According to DFT-LDA, ordered Ge0.125Si0.875 [I-42m, #121] has a polycrystalline shear modulus in the Voigt-Reuss-Hill approximation of 60.36 GPa, an E_Hill of 147.9 GPa, a C11 of 150.2 GPa, a C12 of 59.34 GPa and a C13 of 59.41 GPa.
According to PBE+U, MnRbB3F12 [Cm, #8] has a volume of 16.2 Å³/atom.
Measurements on SnO2 (P42/mnm) find a formation enthalpy of -577.6 kJ/mol (298 K). At the SevenNet-l3i5 (machine-learned potential) level, α-PbO2-type tin dioxide shows a formation energy from the elements of -1.63 eV/atom.
According to PBE0, CSiO4 [P321, #150] has a calculated VBM–CBM gap of 8.63 eV.
According to TPSS, Cd2SnSe2Te [Immm, #71] has a density of states N(E) averaged over approximately E_F ± 0.2 eV of 0.192 states/eV per atom.
At the GGA-PBEsol level, TiZnLi2H8 [P-1, #2] (-1.5% uniaxial strain along [001]) shows a volume of 8.1 Å³/atom.
At the GGA-PBE level, Nb2TaN3 [Amm2, #38] (+4.5% uniaxial strain along [010], other dimensions held) shows a density of states N(E) averaged over approximately E_F ± 0.2 eV of 0.080 states/eV per atom.
At the PET-MAD-S 1.6 (machine-learned potential) level, ordered Pt2Ge0.5Sn0.5 [P-6m2, #187] shows a volume of 16.2 Å³/atom.